Computed values

Sc₄NiIr₃(114) (I4/mmm, #139) by r2SCAN → Ead (intact H₂O, r2SCAN) -0.92 eV
CaCu₂Zn₉ (I4₁/amd, #141) by RPBE (remark: +0.72 eV on another face) → E_ads(H) − E_ads(CO) (RPBE) 0.31 eV
CuPt-ordered GaAlAs₂ (R3m, #160) by HSE06+D3 → magnetic moment per atom 0.0 Bohr magnetons per atom
CrZrNbTe4 (Cm) by r2SCAN → volume 27 A^3/atom
SrLaFeO4 (I4mm) by r2SCAN+U → density ρ 6.04 g/cm³, formation energy with respect to competing phases 11 meV per atom
BiAlTeO₆(0001) (P312, #149) by r2SCAN+rVV10 (remark: may be polar) → γ_surf 2.5 J/m²
KAgIn (P2₁/m, #11), V_In⁰ by r2SCAN → net magnetic moment of the vacancy supercell relative to the pristine supercell 0.00 μB
Pb₂Sb₂O₇ (Ima2, #46) by r2SCAN → density ρ 8.24 g/cm³, formation energy with respect to competing phases 4 meV per atom, cohesive energy (E_coh) 4.29 eV per atom
MgBeSn₂As₄ (I4̄, #82), Ge_As by the study of a defect (r2SCAN+rVV10, against HSE06's band edges) → defect formation energy E_f (EF at midgap, most favorable chemical potentials) 1.12 eV, defect formation energy at mid-gap on the lowest-energy site under the most favorable growth conditions 1.12 eV
Ca₃Hf₂O₇ (Ccce, #68) by r2SCAN+rVV10 → ΔHf -3.6 eV per atom
Pt₃B (P6₃22, #182) by r2SCAN → ΔHf -0.2 eV per atom
AgCrZrS₄ (Imma, #74) by HSE06 → theoretical lowest direct bandgap 1.41 eV
ZrSnO₄ (Cmmm, #65), element: O by r2SCAN → average screening contribution to the O 1s shift 1.61 eV
CdZr(AsO4)2 (C2/m) by r2SCAN+rVV10 → magnetic moment per atom 0.0 Bohr magnetons per atom
Sc(SH)S(010) (Cmc2₁, #36) by r2SCAN+rVV10 → ionization potential 6.3 eV
AgTaP₂O₆(P₂O₇) (P2₁2₁2₁, #19), Hᵢ by derived from HSE06, and from the study of a defect (r2SCAN, against HSE06's band edges, with one trapped carrier's self-interaction removed), and from the study of a defect (r2SCAN, against HSE06's band edges) → H⁺ formation energy at the hydrogen donor level 1.13 eV
LaGe(021) (Cmcm, #63) by r2SCAN+rVV10 → E_vac − EF 2.3 eV
MgZnSi₂P₄ (I4̄, #82), V_Zn⁰ by r2SCAN → net magnetic moment of the vacancy supercell relative to the pristine supercell 1.95 μB
half-Heusler TiNiSn (F4̄3m, #216), face: (1 1 0) by a search for surface states (r2SCAN) → theoretical combined extension of occupied and unoccupied surface states into the gap 0.37 eV, theoretical energy by which filled surface states extend into the bandgap 0.21 eV, theoretical band gap narrowing due to unoccupied surface states 0.16 eV
Ti₅Te₄ (I4/m, #87) by r2SCAN+rVV10 → site magnetic moment (max.) 1.07 μB, saturation magnetisation μ_0M_s 0.00 T, absolute value of the spin polarization at EF 0.00 %, lowest energy among non-FM spin configurations, referenced to FM -27 meV per magnetic atom
γ-CuI (F-43m) by HSE06 → theoretical energy gap 2.7 eV; vs lab value: band gap 3.06 eV (sphalerite, 298 K)
Sr₁₆Sc₃₁InO₆₄ (Cm, #8) by r2SCAN → volume 13 A^3/atom
Dy₂Sn₂O₇ (Fd3̄m, #227) by HSE06 (remark: without spin-orbit coupling) → smallest vertical energy difference, up to 5 eV, between the electron band and the next band near the conduction band edge in HSE06 1.82 eV
Au₂Al₂Te₃Se (C2, #5) by r2SCAN+rVV10 → theoretical energy gap 0.7 eV